First-principles data

At the r2SCAN level, the neutral Cu vacancy (VCu) in Cu₂NF [P-4m2] (32-atom cell) shows a density of states N(E) averaged over approximately E_F ± 0.4 eV of 0.367 states/eV per atom. At the r2SCAN level, SnCSi6 [P-42m] shows a density of states N(E) averaged over approximately E_F ± 0.4 eV of 0.132 states/eV per atom and an alloy formation enthalpy from the P-4m2 parent compounds SnSi₃ and CSi₃ of 131.9 meV per atom. At the rev-vdW-DF2 level, HfSnZrTiS8 [P2/m] shows a density of states N(E) averaged over approximately E_F ± 0.4 eV of 0.131 states/eV per atom. According to PBEsol, As replacing Ge (AsGe) (next to 4 Pd and 5 Pt) in PdPtGe [Cm] (1 in 9) has a density of states N(E) averaged over approximately E_F ± 0.4 eV of 0.178 states/eV per atom. At the rSCAN level, Na replacing Hf (NaHf) (next to 6 Hf, 2 Nb and 4 Sc) in ScHf₂Nb [Pmm2] (25% Na) shows a density of states N(E) averaged over approximately E_F ± 0.4 eV of 0.920 states/eV per atom. According to PBE, the neutral Ru vacancy (VRu) in RuNiAl₂ [P4/mmm] (32-atom cell) has a density of states N(E) averaged over approximately E_F ± 0.4 eV of 0.426 states/eV per atom. According to WC, As replacing S (AsS) in ordered CdS₀.₅Se₀.₅ [P4/mmm] (25% As) (remark: doubtful) has a density of states N(E) averaged over approximately E_F ± 0.4 eV of 0.310 states/eV per atom. According to LAK, ordered Ta₀.₇₅Nb₀.₂₅C [I4/mmm] has a density of states N(E) averaged over approximately E_F ± 0.4 eV of 0.298 states/eV per atom. At the PBEsol level, the neutral Zr vacancy (VZr) in ZrNbC₂ [R-3m] (28-atom cell) shows a density of states N(E) averaged over approximately E_F ± 0.4 eV of 0.264 states/eV per atom. According to PBE, TaNb₂N₃ [Amm2] has a density of states N(E) averaged over approximately E_F ± 0.4 eV of 0.104 states/eV per atom. At the PBE+D3(BJ) level, As substituting for Se (next to 3 Mo) in TaMoSe4 [P-6m2] (1 in 16) (remark: doubtful) shows a density of states N(E) averaged over approximately E_F ± 0.4 eV of 0.493 states/eV per atom. According to r2SCAN, Pt5Rh3 [I4/mmm] has a density of states N(E) averaged over approximately E_F ± 0.4 eV of 1.542 states/eV per atom. At the PBEsol level, a neutral Pt vacancy (site 3 of 3) in Pt4GeSi3 [Pmn21] (32-atom cell) shows a density of states N(E) averaged over approximately E_F ± 0.4 eV of 0.260 states/eV per atom. At the r2SCAN level, Ir₃Pd₂Ni₃Si₄ [Pm] shows a density of states N(E) averaged over approximately E_F ± 0.4 eV of 0.422 states/eV per atom. According to vdW-DF-cx, B2 MgAu has a density of states N(E) averaged over approximately E_F ± 0.4 eV of 0.277 states/eV per atom. At the r2SCAN level, NiTeSe [P3m1] shows a density of states N(E) averaged over approximately E_F ± 0.4 eV of 0.439 states/eV per atom.